formula  case  theory  remark  result
gaseous ZnEt(OtBu)  name: (tert-butoxo)(ethyl)zinc  ωB97M-V without VV10//ωB97X-D3(BJ)  not checked against measurements  mean static electronic polarizability 15.7 Å³
polar orthorhombic HfO2 (space group Pca2_1) with 3.12% of the cations replaced by Sc and 3.12% by Ta  mechanically free, single Hf30ScTaO64 SQS, monodomain, long axis as 1, polarization as 3, sign of P taken from the fluorite reference  r2SCAN  not checked against measurements  piezoelectric constant d33 -1.5 pm/V; piezoelectric constant d31 -4.0 pm/V; piezoelectric constant d32 -1.7 pm/V; piezoelectric constant d15 -3.4 pm/V; piezoelectric constant d24 6.6 pm/V; piezoelectric constant d33,f of a clamped film (along c) -3.12 pm/V
the gas-phase dissociative electron attachment e⁻ + Sn(acac)2 → Sn(acac) + acac⁻  acac: acetylacetonato  B2GP-PLYP-D3(BJ)//ωB97X-D3(BJ)  not checked against measurements  thermochemical threshold energy at 0 K 0.93 eV
freestanding monolayer h-BN with Au substituted at the N site  -  HSE06  not checked against measurements  formation energy when neutral (from fcc Au and N2 gas) 7.92 eV